Calculations on Pb substituting for In (next to 3 As and 1 Sb) in In4Ga4As5Sb3 (Amm2) (12.5% Pb) with HSE06 yield a calculated HOMO-LUMO gap of 0.000 eV. Calculations on substitutional Be on the Li site (site 2 of 2) in hexagonal lithium peroxide (P6₃/mmc) (1 in every 16 substituted) with HSE06 yield a calculated HOMO-LUMO gap of 2.466 eV, a total magnetic moment per cell of 1 Bohr magnetons and a largest on-site spin moment of 0.420 Bohr magnetons. Calculations on a neutral Ra-site vacancy in OsYRa₂O₆ (I4/mmm) (simulation box of 40 atoms) with GAM (remark: not the ground state) yield a calculated HOMO-LUMO gap of 0.000 eV. Calculations on substitutional Si on the Sb site (site 5 of 6) in GaInSb₂ (Pm) (1 in every 12 substituted) with SCAN+rVV10 yield a calculated HOMO-LUMO gap of 0.000 eV. Calculations on substitutional Ag on the Hf site in PtHfSi (Pnma) (1 in every 8 substituted) with HSE06 yield a calculated HOMO-LUMO gap of 0.000 eV. With HSE06, we obtain for substitutional Sn on the Ga site (site 5 of 6) in Ga₆N₄PAs (P3m1) (1 in every 18 substituted) a calculated HOMO-LUMO gap of 0.000 eV. Calculations on Ta substituting for Cd in stannite Cu2CdGeSe4 (I-42m) (1 in 4) with LDA yield a calculated HOMO-LUMO gap of 0.000 eV. Calculations on substitutional Co on the Mg site (6-fold site) in magnesium orthosilicate (Cmc2₁) (doped with 12.5% cobalt) with SOGGA11 yield a calculated HOMO-LUMO gap of 0.210 eV.